Simulation summary

Task: estimate the LC-ωPBE-D3(BJ)/SMD//B3LYP-D4 result for Si-O bond breaking by acid hydrolysis (H₃O⁺, aqueous) in the Si(OH)₂F-OSi(OH)₃ cluster model of SiO₂ (microsolvated by 4 extra waters, 1 mol/L etchant, associative route) (remark: this method missed its lab check; a structure keeps a stray imaginary mode; probably too high, as the hydronium must stay beside the bond).
Answer: relative Gibbs energy of intermediate 1 (adduct, 25 °C, separated reactants = 0) 43.6 kJ mol⁻¹

Q: What does HISS give for a rhenium dopant on a magnesium site in rock-salt MgO (net magnetization 3 μB (q = +2), 2 μB (q = +1)) (remark: such values missed their lab check)?
A: The emission linewidth at 0 K for hole capture by the +1 charge state is 0.76 eV.

Q: What does r²SCAN+rVV10 give for a single Pd adatom on uncoated ZrN(100) (remark: the program warned about an electronic state)?
A: The minimum adatom–N distance in the ground-state adsorption geometry is 2.07 angstrom, the Δz from the clean surface's topmost atom, at the most stable binding site is 1.86 angstrom, the Bader charge q in the most favorable site is -0.68 e and the unsigned Hirshfeld spin moment of the adatom in its ground-state adsorption site is 0.60 μ_B.

Task: estimate the HSE result for a calcium dopant on a zirconium site in baddeleyite (ZrO₂) (charge -1, spin 1/2, about C1 symmetry, nucleus: Zr with 7 O at 2.05 to 2.26 Å, 4.77 Å from the atom with the most spin) (remark: this charge is never the stable one; the isotropic part lacks core polarization).
Answer: axial hyperfine parameter b of ⁹¹Zr (defined by A∥ = a + 2b) -0.87 MHz

Q: What does LAK on r²SCAN geometries give for Zn2SnO4 (P4122) with Ga on 12.5% of the Zn sites (3.1×10²¹ cm⁻³) (periodic array of neutral dopants, site beside 6 O, at the undoped r2SCAN lattice, site symmetry 2, no spin-orbit coupling) (remark: not checked against measurements; another form is close in energy, and other methods may prefer it)?
A: The Fermi level relative to the conduction band minimum of the undoped host at the same electron concentration with a jellium background is 1.916 eV.

Task: estimate the HSE result for an interstitial nitrogen atom in monoclinic ZnGaInO₄ in P2/m, No. 10 (Ga and Zn ordered in rows, charge 0, spin 1/2, about Cs symmetry, nucleus: O with 1 Zn at 1.99 Å and 3 In at 2.13 to 2.18 Å, 3.84 Å from the atom with the most spin, mean of 2 alike).
Answer: ¹⁷O isotropic hyperfine coupling constant -4.08 MHz, ¹⁷O anisotropic HFCC A_aniso (A∥ = A_iso + 2A_aniso) -1.38 MHz, nuclear quadrupole coupling constant of ¹⁷O 0.99 MHz, nuclear quadrupole coupling asymmetry η 0.68, integrated spin magnetization in the atom's Voronoi volume 0.007 electrons and l = 0 projected spin population in the atom's PAW sphere 0.001 electrons

Task: estimate the r²SCAN on HSE06 geometries result for an iridium dopant on a tin site in rutile SnO₂ (charge +1, spin 1, about D2h symmetry, nucleus: Sn with 6 O at 2.05 to 2.09 Å, 3.21 Å from the atom with the most spin, mean of 2 alike).
Answer: integrated spin magnetization in the atom's Voronoi volume -0.003 electrons

Q: What does ωB97M-V/SMD//B3LYP-D4 give for the first transition state in the aqueous cleavage of the Hf-O bond of HfF3-OSi(OH)3 (a cluster model of a silicate of Hf) by H2O2 (keeping its O-O bond) (3 further explicit waters, etchant at 1 mol/L, a path on which the metal first binds the new group; at this point: Hf-O forms)?
A: The WBI(Hf–O, forming) is 0.09.

Q: What does harmonic transition-state theory on r²SCAN+rVV10//rev-vdW-DF2 give for the reaction Ru(CH2CHCH2)2(cod)* + O* → Ru(CH2CHCH2)(CH2CCH2)(cod)* + OH* on Ru(0001) precovered with 7.5 O per nm² (1.59 nm² cell, cod: 1,5-cyclooctadiene) (remark: the same calculation in rev-vdW-DF2 missed its lab check on clean surfaces' barriers; may be too fast, as any rise to the separated fragments isn't counted)?
A: The common logarithm of the rate constant of the forward reaction in s⁻¹ per site, at 200 °C and unit coverages is -3.8, the common logarithm of the rate constant of the forward reaction in s⁻¹ per site, at 300 °C and unit coverages is -0.9 and the common logarithm of the rate constant of the forward reaction in s⁻¹ per site, at 400 °C and unit coverages is 1.1.

Q: What does PBE0-D3(BJ)/SMD//B3LYP-D4 give for aqueous Si-Si bond cleavage of Si(OH)-Si by HF₂⁻ plus NH₄⁺, ten-atom silicon cage capped with H, corner site, as on the (111) face (cluster model) (associative mechanism, 3 additional explicit waters, preformed etchant complex at 1 mol/L) (remark: this method missed its lab check; the change with temperature is unreliable)?
A: The log10 of the reaction rate per bond in 1/s from the Eyring equation at 80 °C with the preassociated etchant complex at 1 M is 0.0.

Task: estimate the rev-vdW-DF2 result for Co_4 on bare wz-ZnO(10-10) (most stable structure located, not reacted with the substrate) (remark: the same calculation in r2SCAN+rVV10 missed its lab check; rests on an intact structure that is metastable against reacting with the surface; the flat form isn't level).
Answer: energy released per atom when isolated adatoms aggregate into the cluster (positive if exothermic) 0.79 eV, binding energy of one atom to the rest of the adsorbed cluster, relative to an isolated adatom (positive if bound) 0.93 eV, formation energy per atom with respect to bulk metal 1.80 eV, per-atom atomisation energy of the adsorbed cluster into gas-phase atoms, leaving the clean slab 3.37 eV and fragmentation energy into adsorbed clusters of 2 and 2 atoms 1.05 eV

Task: estimate the one-shot HSE06 on r²SCAN+rVV10 orbitals and geometries result for anatase TiO₂ (101) (bulk I41/amd, free-standing slab, 6 cation layers) (1 Al_Ti and 1 H_i in a bare 2×1 cell of 39 Å², dopants in the first cation layer) (remark: not checked against measurements; the k-mesh can miss a band edge).
Answer: ionization energy (IE) on the side nearer the dopant atoms 7.83 eV and ionization energy at the surface far from the dopants 8.40 eV

Task: estimate the r²SCAN ΔSCF on HSE06 geometries result for a Ga atom (bonded to 4 O at 1.82 to 1.91 Å; 3.2 Å from the defect's centre; 4.0 Å into the amorphous InGaZnO4 from the interface) at an O vacancy (charge 0; 2.4 Å into the amorphous InGaZnO4 from the interface) in a stack of a-HfO₂ on a-InGaZnO₄ (remark: atoms' shifts narrowly missed their lab check; one small model of the interface; includes a wider rearrangement of the stack; atoms move off their sites).
Answer: Ga 2p XPS peak shift toward higher binding energy from the average position inside the amorphous InGaZnO₄ before the defect is introduced 0.17 eV

Task: estimate the r²SCAN+rVV10 result for the ligand transfer F* + BBr3 → Br* + BFBr2, which hands Br to a top Ga atom (originally bonded to 5 F) on fivefold site on the (01-12) surface of GaF₃ (2.01 nm² surface cell) (remark: this method missed its lab check on barriers; a lower path may exist; a more strongly bound state lies off this path; the saddle may be that of another motion).
Answer: overall barrier including desorption (largest rise from any state to a later one) 0.41 eV

Q: What does r²SCAN+rVV10 on rescaled PBEsol geometries give for the B step edge (close-packed, triangular microfacet) on the (111) face of cubic Ni in Fm-3m, No. 225 (vicinal model: unreconstructed (221), single-height steps, terrace width = 7.1 Å) (remark: such dipoles came out smaller than the few measured ones)?
A: The step dipole per period along the edge (positive values lower the work function) is 0.158 D.

Q: What does HSE give for interstitial Ni in Dy2O3 in Ia-3 (remark: a lower state may be missing; a further charge may be stable; this method missed its lab check)?
A: The minimum stable charge state is 0.00 e.